DFT results

[HISS] TiCu2Al [P63/mmc]: density of states within about 0.2 eV of the Fermi level = 0.261 states/eV per atom
[r2SCAN+SOC] Zr2PdPt3Al2 [P3m1], cell parameters taken from Zr2PdNi3Al2: density of states within about 0.2 eV of the Fermi level = 0.485 states/eV per atom
[AM05] Au2PdCuIn2 [C2]: density of states within about 0.2 eV of the Fermi level = 0.414 states/eV per atom
[DFT-r2SCAN] Ta2NbRu [P4/mmm], -2.25% (100) biaxial strain, out-of-plane dimension fixed: density of states within about 0.2 eV of the Fermi level = 0.466 states/eV per atom, mean Fermi velocity = 5.922 10⁵ m/s, energy relative to the unstrained cell = 28.68 meV/atom, mean in-plane stress, positive in tension = -12.94 GPa
[DFT-HSE06] SrNiSiN [P4/nmm], cell parameters taken from SrNiGeN (remark: doubtful): density of states within about 0.2 eV of the Fermi level = 0.155 states/eV per atom
[r2SCAN+SOC] ScPtAl [P-62m], cell parameters taken from ScPtGa: density of states within about 0.2 eV of the Fermi level = 0.586 states/eV per atom
[DFT-PBEsol] Mo2CrMn3 [R-3m], +1% biaxial strain in the (0001) plane, other dimensions held: density of states within about 0.2 eV of the Fermi level = 1.488 states/eV per atom, energy relative to the unstrained cell = 5.000 meV/atom, mean in-plane stress, positive in tension = 6.425 GPa
[DFT-r2SCAN] gamma titanium aluminide, [001], [110] shear strain component = +2.4%: density of states within about 0.2 eV of the Fermi level = 0.807 states/eV per atom, mean Fermi velocity = 4.042 10⁵ m/s, energy relative to the unstrained cell = 3.613 meV/atom, shear stress = 2.996 GPa
[DFT-r2SCAN] Mg2PtZn [P4/mmm]: density of states within about 0.2 eV of the Fermi level = 0.285 states/eV per atom, Drude plasma energy (mean over directions) = 7.743 eV, Drude plasma energy (in the basal plane) = 7.835 eV, Drude plasma energy (along c) = 7.554 eV, resistivity times mean free path, ρλ (mean over directions) = 9.459 10⁻¹⁶ Ω m², resistivity times mean free path, ρλ (in the basal plane) = 9.309 10⁻¹⁶ Ω m²
[HSE03] Hf2ZrS4Te2 [P3m1], pressurized to 4 GPa: density of states within about 0.2 eV of the Fermi level = 0.194 states/eV per atom
[DFT-PBEsol] Au3Ni [P63/mmc]: density of states within about 0.2 eV of the Fermi level = 0.602 states/eV per atom
[rev-vdW-DF2] BaNi3Li2 [P6/mmm], on the lattice of BaNi3Zn2: density of states within about 0.2 eV of the Fermi level = 0.424 states/eV per atom, largest spin moment on one atom = 0.000 μB
[rMS-RPBEl] NbRuIrCo [Pmmm], (001) plane strained biaxially by -0.8%: density of states within about 0.2 eV of the Fermi level = 0.769 states/eV per atom, mean Fermi velocity = 4.198 10⁵ m/s, energy relative to the unstrained cell = 2.934 meV/atom, mean in-plane stress, positive in tension = -4.071 GPa
[DFT-HSE06] PtNiSi [F-43m]: density of states within about 0.2 eV of the Fermi level = 0.376 states/eV per atom, mean Fermi velocity = 7.383 10⁵ m/s
[DFT-PBEsol] Ti4C2SSe [P-6m2]: density of states within about 0.2 eV of the Fermi level = 0.266 states/eV per atom, shear modulus (Hill average) = 138.4 GPa, Young's modulus (Hill average) = 332.8 GPa, elastic constant C11 = 343.3 GPa, elastic constant C12 = 96.98 GPa, elastic constant C13 = 109.2 GPa
[TPSS] HfZrW4 [F-43m]: density of states within about 0.2 eV of the Fermi level = 0.426 states/eV per atom